Q: What does HSE06 on r2SCAN geometries give for an additional iridium atom in the amorphous AlN matrix (Fermi level at the middle of the band gap) (remark: not checked against measurements; a learned potential made the glass)?
A: The energetically favored charge state is 0.00 e.

Task: estimate the DFT (r2SCAN) result for an additional rhodium atom in the amorphous TeO2 matrix (Fermi level at the middle of the band gap) (remark: not checked against measurements; a learned potential made the glass; no lower charge was tried).
Answer: energetically favored charge state 1 e

Q: What does HSE06 on r2SCAN geometries give for S substituting for P at the In core of the Lomer edge dislocation in InP in F-43m (Burgers vector 1/2⟨110⟩, line along ⟨110⟩, glide plane (001), core structure: 5/7 ring, one defect per 16.7 Å of line) (remark: not checked against measurements; the crystal between the cell's cores is strongly sheared)?
A: The most stable charge state at the dislocation core with the Fermi level at mid-gap is 1 e and the lowest-formation-energy charge state in the bulk crystal, EF at midgap is 1 e.

Task: estimate the r2SCAN+rVV10 on r2SCAN geometries result for an additional rhodium atom in the amorphous Zn2SiO4 matrix (Fermi level at the middle of the band gap) (remark: not checked against measurements; a learned potential made the glass).
Answer: energetically favored charge state 1 e

Q: What does HSE06 on r2SCAN geometries give for interstitial Li at the C core of the basal 90° Shockley partial in SiC in P63mc (4H polytype, Burgers vector 1/3⟨1-100⟩, line along ⟨11-20⟩, glide plane (0001), core structure: glide set, with the single-period reconstruction, one defect per 12.3 Å of line) (remark: not checked against measurements)?
A: The most stable charge state at the dislocation core with the Fermi level at mid-gap is 1 e, the lowest-formation-energy charge state in the bulk crystal, EF at midgap is 1 e and the (+1/-1) transition level above the bulk valence band maximum for the defect at the dislocation core is 2.10 eV.

Q: What does HSE06 on r2SCAN geometries give for phosphorus on the sulfur sublattice at the Zn-core 30° Shockley partial dislocation in ZnS in F-43m (Burgers vector 1/6⟨112⟩, line along ⟨110⟩, glide plane (111), core structure: glide set, unreconstructed, one defect per 15.2 Å of line) (remark: not checked against measurements)?
A: The most stable charge state at the dislocation core with the Fermi level at mid-gap is -1 e, the lowest-formation-energy charge state in the bulk crystal, EF at midgap is -1 e, the charge transition level ε(+1/0) in the bulk, relative to the VBM is 0.04 eV and the charge transition level ε(0/-1) in the bulk, relative to the VBM is 0.80 eV.

Task: estimate the HSE06 on r2SCAN geometries result for Al_Ga at the Ga core of the 30° Shockley partial dislocation in GaAs in F-43m (Burgers vector 1/6⟨112⟩, line along ⟨110⟩, glide plane (111), core structure: glide set, with its core atoms paired along the line, one defect per 16.0 Å of line) (remark: not checked against measurements).
Answer: most stable charge state at the dislocation core with the Fermi level at mid-gap 0.00 e and lowest-formation-energy charge state in the bulk crystal, EF at midgap 0.00 e

Q: What does r2SCAN+rVV10 on r2SCAN geometries give for an extra Ir atom in densified amorphous SiO2 (Fermi level at mid-gap) (remark: not checked against measurements; the glass is a bond-switching model)?
A: The energetically favored charge state is 0.00 e.

Task: estimate the HSE06 on r2SCAN geometries result for an additional lithium atom in the amorphous GeSe matrix (Fermi level at the middle of the band gap) (remark: not checked against measurements; a learned potential made the glass).
Answer: energetically favored charge state 1 e

Q: What does PBEsol on r2SCAN geometries give for an additional zinc atom in an amorphous SiBCN matrix containing 8% hydrogen (Fermi level at the middle of the band gap) (remark: not checked against measurements; the glass is a bond-switching model; no lower charge was tried; the guest binds to a flaw of the glass in some cells)?
A: The energetically favored charge state is 0.00 e.

Task: estimate the PBEsol on r2SCAN geometries result for an additional cobalt atom in the amorphous In2O3 matrix (Fermi level at the middle of the band gap) (remark: not checked against measurements; a learned potential made the glass; an electronic state is unsure).
Answer: energetically favored charge state 3 e

Task: estimate the DD-PBE0 on r2SCAN geometries result for an extra Mg in BPSG doped at 3 B and 2 P per 14 Si (Fermi level at the middle of the band gap) (remark: not checked against measurements; the glass is a bond-switching model; no lower charge was tried).
Answer: energetically favored charge state 2 e

Q: What does HSE06 on r2SCAN geometries give for an additional lanthanum atom in the amorphous Al3O3N matrix (Fermi level at the middle of the band gap) (remark: not checked against measurements; a learned potential made the glass)?
A: The energetically favored charge state is 3 e.

Task: estimate the r2SCAN+rVV10 on r2SCAN geometries result for an extra Rh atom in amorphous SiO2 with one OH group per six Si (Fermi level at the middle of the band gap) (remark: not checked against measurements; the glass is a bond-switching model).
Answer: energetically favored charge state 1 e

Task: estimate the HSE06 on r2SCAN geometries result for substitutional Mn on the Ga site at a perfect basal ⟨a⟩ screw dislocation in GaN in P63mc (Burgers vector 1/3⟨11-20⟩, line along ⟨11-20⟩, core structure: shuffle set, in the middle of a six-membered ring, one defect per 12.7 Å of line) (remark: not checked against measurements).
Answer: most stable charge state at the dislocation core with the Fermi level at mid-gap 0.00 e, lowest-formation-energy charge state in the bulk crystal, EF at midgap 0.00 e, (+1/0) transition level above the bulk valence band maximum for the defect at the dislocation core 0.66 eV, (0/-1) transition level above the bulk valence band maximum for the defect at the dislocation core 2.02 eV, charge transition level ε(+2/+1) in the bulk, relative to the VBM 0.45 eV and charge transition level ε(+1/0) in the bulk, relative to the VBM 0.86 eV

Task: estimate the HSE06 on r2SCAN geometries result for helium interstitial at the Lomer edge dislocation in C in Fd-3m (Burgers vector 1/2⟨110⟩, line along ⟨110⟩, glide plane (001), core structure: 5/7 ring, one defect per 10.1 Å of line) (remark: not checked against measurements; the crystal between the cell's cores is strongly sheared).
Answer: most stable charge state at the dislocation core with the Fermi level at mid-gap 0.00 e, lowest-formation-energy charge state in the bulk crystal, EF at midgap 0.00 e and (0/-1) transition level above the bulk valence band maximum for the defect at the dislocation core 4.01 eV